Q: What does LAK on r2SCAN geometries give for an O atom (bonded to 1 In and 2 Ga; 2.55 Å from the defect) at an O vacancy holding one H (charge -1; as H on metal; the missing O was bonded to 2 In and 1 Zn; nearest metals Zn at 1.4 Å, Ga at 1.5 Å, In at 2.4 Å, Zn at 2.9 Å and Zn at 3.5 Å) in a-InGaZnO$_4$ model prepared by cooling at 3 K/ps (remark: such values missed their lab check; a learned potential made the glass; metals trap two of the electrons, and in HSE06 such forms are almost never as stable as charge +1)?
A: The ¹⁷O quadrupolar coupling constant C_Q is 4.97 MHz.